Task: estimate the r2SCAN result for MoCr in Fd-3m, no. 227 (remark: without LO-TO splitting).
Answer: highest Γ-point phonon frequency 250 cm^-1

Task: estimate the r2SCAN result for beta-Y2Si2O7 in C2/m (-1% biaxial strain in the (001) plane).
Answer: theoretical E_gap 5.56 eV

Task: estimate the PBEsol result for Sc2HfSe4 in Cmmm.
Answer: Debye temperature (elastic) 316.0 K

Q: What does r2SCAN give for hcp Ni in P63/mmc (+3% shear strain between [1-100] and [11-20])?
A: The ⟨d_NN⟩ is 2.411 angstrom, the shortest Ni–X distance (X in the first shell) is 2.411 angstrom and the d_max from Ni to its first coordination shell is 2.485 angstrom.

Q: What does vdW-DF-cx give for KAgSe in P4/nmm (+5.4% shear strain between [001] and [110])?
A: The theoretical E_gap is 0.45 eV.

Q: What does PBEsol give for AgKTe in P-6m2, no. 187?
A: The Hill-averaged shear modulus G_H is 14.65 GPa, the VRH Young's modulus is 37.37 GPa, the elastic stiffness constant C11 is 79.41 GPa, the elastic stiffness constant C12 is 38.59 GPa and the elastic stiffness constant C13 is 7.87 GPa.

Task: estimate the PBEsol result for ScCs2FrF6 in I4/m, no. 87.
Answer: E_f -3.28 eV/atom

Q: What does HSE06 give for IrLa6O12 in R-3, no. 148 (+0.8% uniaxial strain along [0001])?
A: The largest atomic spin magnetic moment is 1.493 Bohr magnetons, the strain energy is 0.476 meV atom⁻¹ and the applied uniaxial stress (σ > 0 for tension) is 1.188 GPa.

Task: estimate the PBEsol result for LiYRhP in F-43m (remark: doubtful).
Answer: orientationally averaged electronic relative permittivity ε_r,∞ 18.89 and long-wavelength index of refraction (isotropic average) 4.346

Task: estimate the vdW-DF3-opt2 result for Hf4ZnSnN2 in P-6m2.
Answer: mean atomic volume 16.0 A^3/atom

Task: estimate the rigid-ion Morse (force field) result for Zn5MgGeO8 in Immm, no. 71.
Answer: mean atomic volume 9.8 A^3/atom

Task: estimate the PET-OMat-S (machine-learned potential) result for MgSbSeSI in C2/m, no. 12.
Answer: polycrystalline transverse sound velocity 1.965 km s⁻¹ and Debye temperature (elastic) 215.5 K

Q: What does HSE06 give for TaNbAs2 in Imm2?
A: The theoretical E_gap is 0.00 eV.

Q: What does optB88-vdW give for Zr3Te2Se in R32, no. 155 (remark: without LO-TO splitting)?
A: The highest Γ-point phonon frequency is 225 cm^-1.

Task: estimate the PET-OMat-S (machine-learned potential) result for LaFeF6 in Fm-3m (-0.8% biaxial strain in the (110) plane).
Answer: lowest q = 0 optical phonon frequency ν_opt (minus sign if imaginary) -33.77 cm^-1

Task: estimate the HSE06+D3 result for BBr3 in P63/m (at 1 GPa).
Answer: theoretical minimum direct band gap 5.248 eV